DFT results

crystal & space group & theory & result & measured \\
\hline
tetragonal Cs2 Ga1 Ni1 O4 & I$\bar{4}$ & r2SCAN+U & density 5.36 g/cm³; energy above competing phases 77 meV/atom & - \\
half-Heusler TiNiSi & - & r²SCAN & density 5.26 g/cm³; energy above competing phases 47 meV/atom; cohesive energy 5.49 eV/atom & - \\
monoclinic O9 P3 Sc1 & Cc & r²SCAN & density 2.70 g/cm³; energy above competing phases 8 meV/atom; cohesive energy 5.74 eV/atom & O9 P3 Sc1 (I-43d): density 2.53 g/cm³ (calculated from X-ray cell) \\
rhombohedral N8 Sc5 Zr3 & R$\bar{3}$m & r²SCAN & density 5.45 g/cm³; energy above competing phases 3 meV/atom; cohesive energy 6.85 eV/atom; states at Fermi level 0.21 per eV per atom & - \\
orthorhombic Mn1 Ru1 Sn1 & Cmcm & r²SCAN & density 9.13 g/cm³; energy above competing phases 76 meV/atom; cohesive energy 4.36 eV/atom; states at Fermi level 0.62 per eV per atom & - \\
tetragonal La1 O16 Sr7 V4 & P4mm & r²SCAN & density 5.46 g/cm³; energy above competing phases -6 meV/atom; cohesive energy 5.98 eV/atom; states at Fermi level 0.10 per eV per atom & - \\
tetragonal Ba3 O7 Pb4 S4 Zr2 & I4/mmm & r²SCAN & density 6.78 g/cm³; cohesive energy 5.35 eV/atom & - \\
tetragonal Mg1 O2 V1 & P4/mmm & r2SCAN+U & density 4.56 g/cm³ & - \\
rhombohedral Mo1 V4 & R$\bar{3}$m & r²SCAN & density 7.23 g/cm³; cohesive energy 4.93 eV/atom; states at Fermi level 1.23 per eV per atom & - \\
hexagonal N8 Ta1 Zr7 & P$\bar{6}$m2 & r²SCAN & density 8.15 g/cm³; energy above competing phases 47 meV/atom; cohesive energy 7.21 eV/atom; states at Fermi level 0.21 per eV per atom & - \\
TiNiGe & Pnma & r²SCAN & density 7.23 g/cm³; energy above competing phases 48 meV/atom; cohesive energy 5.11 eV/atom; states at Fermi level 0.12 per eV per atom & density 7.11 g/cm³ (NiTiSi type, 293 K, X-ray density, X-ray diffraction) \\
tetragonal Co3 Lu5 & P4/ncc & GGA-PBEsol & density 11.22 g/cm³; states at Fermi level 0.68 per eV per atom & - \\
tetragonal Hg1 I4 Zn1 & I4$_{1}$cd & r²SCAN & density 5.13 g/cm³; energy above competing phases 2 meV/atom; cohesive energy 1.69 eV/atom & - \\
trigonal Be15 Co1 Pd2 & P3m1 & r²SCAN & density 4.38 g/cm³; energy above competing phases -9 meV/atom; cohesive energy 4.16 eV/atom; states at Fermi level 0.11 per eV per atom & - \\
Ca7YPd8 & Pm-3m & r²SCAN & density 5.90 g/cm³; energy above competing phases 3 meV/atom; cohesive energy 3.92 eV/atom; states at Fermi level 0.29 per eV per atom & - \\
Ti5Ga2C3 & R-3m & r²SCAN & density 5.32 g/cm³; energy above competing phases 0 meV/atom; cohesive energy 6.09 eV/atom; states at Fermi level 0.29 per eV per atom & - \\